Formula	Case	Method	Remark	ΔE(∞), reactants and products each at infinite separation [eV]
near-interface Ge dangling bond with two Si and one Ge back-bonds at SiO<sub>2</sub> on strain-relaxed Si<sub>0.5</sub>Ge<sub>0.5</sub>(001)	1.4 Å into the Si0.5Ge0.5 from interface 1, total charge 0, reaction: Ge• + HF → Ge-F + H	DFT-HSE06	one path at one site in one model; not checked against measurements	1.43
an N dangling bond (backed by two Ga and one Al) near the interface of Si3N4 on the polar faces of Al0.25Ga0.75N	0.8 Å into the Al0.25Ga0.75N from interface 2, the N face, (000-1), of Al0.25Ga0.75N against Si3N4, total charge 0, reaction: N• + H2 → N-H + H	DFT-r2SCAN	one path at one site in one model; not checked against measurements	-0.14